First-principles data

Q: What does r²SCAN+rVV10 give for WCl6 adsorbed on Si(100)-(2×1), with one OH and one H on each dimer, and every OH on the same side of the row (coverage 0.85 per nm², intact) (remark: the gap nearly closes, so it's sensitive to the cell and method; the surface is metastable, as it has a lower form; at best metastable, as a reacted form is lower in r2SCAN+rVV10)?
A: The shortest hydrogen bond donated by surface O-H groups, H···Cl distance is 2.31 Å and the largest W-Cl bond length change upon adsorption is 0.124 Å.

Q: What does PBEsol give for boundary diffusion of C in fcc Cu along the Σ11 (113)[1-10] symmetric tilt boundary (remark: the same calculation in r2SCAN missed its lab check)?
A: The energy penalty for substitutional occupancy by C relative to its most stable state there is 1.14 eV and the E(C_i) − E(most stable C state there) is 0.00 eV.

Q: What does r²SCAN on r²SCAN+rVV10 geometries give for a C atom (bonded to 4 C) of intact adsorbed dicobalt hexacarbonyl tert-butylacetylene on hydroxylated monoclinic HfO2(-111), with 2.3 terminal OH and 2.3 bridging OH per nm² (coverage 0.76 per nm²) (remark: less sure, as electrons probably drifted into a level that the hole pulls down)?
A: The q_Bader(C) with the core hole (hole charge included) is -1.01 e and the ΔN_Bader of the adsorbate (core-hole state minus ground state, overestimates charge transfer) is 0.08.

Q: What does r²SCAN+rVV10 give for the band of the Si-O stretch of OH bonded to Si (the lower in wavenumber of 2 such; one mode per cell) at the reacting site after the step O-H* + SiMe3(NMe2) → O-SiMe3* + HNMe2 on α-quartz SiO2(0001) with 9.7 geminal silanols per nm² (1.4 nm² cell) (remark: not checked against measurements; the product may have lower forms; less sure, as it couples to atoms that were held)?
A: The infrared band strength per cell for out-of-plane polarisation is 12 km/mol.